Calculated properties

According to DFT (PBE), Nb1 O8 Ti1 W2 (P2/m) (+2% biaxial strain parallel to (010)) has a calculated VBM–CBM gap of 0.0 eV.

According to r2SCAN meta-GGA, L21 MnPt$_{2}$Al (fixed MnAu$_{2}$Al cell) has a calculated VBM–CBM gap of 0.0 eV.

At the PBEsol0 level, a 2D sheet of S1 Sc6 Se4 Te4 shows a calculated VBM–CBM gap of 1.8 eV.

According to PBEsol+D3, MgSnAs2 (P3m1) has a calculated VBM–CBM gap of 0.0 eV.

At the HSE06@PBE level, ordered Cd$_{0.5}$Zn$_{0.5}$Te (Cm) (+3% biaxial strain parallel to (001)) shows a calculated VBM–CBM gap of 1.4 eV.

According to DFT-LDA, Cd1 Hg1 Mg2 Te4 (Cm) has a calculated VBM–CBM gap of 0.7 eV.

At the HSE06@PBE level, ordered Sn$_{0.5}$Ge$_{0.5}$O$_{2}$ (Cmmm) shows a calculated VBM–CBM gap of 2.4 eV.

At the AM05 level, Hg1 P1 Pt5 (P4/mmm) (+3.6% biaxial strain parallel to (001)) shows a calculated VBM–CBM gap of 0.0 eV.

At the r2SCAN meta-GGA level, Hf1 Nb1 Si4 Ti2 (Pmmm) (at 10 gigapascals) shows a calculated VBM–CBM gap of 0.0 eV.

According to revPBE+D3(BJ), Bi2 Pb1 Sn1 (R3m) (at 2 gigapascals) (remark: doubtful: it relaxed to a cell whose proportions differ from the given one's by over 8%) has a calculated VBM–CBM gap of 0.0 eV.

According to DFT (PBE), Nb1 O5 Ta1 (I4mm) has a calculated VBM–CBM gap of 1.4 eV.

According to GW (G0W0 from PBE), Mo1 S3 Se1 W1 (P3m1) (+3% biaxial strain parallel to (0001)) has a calculated VBM–CBM gap of 1.0 eV.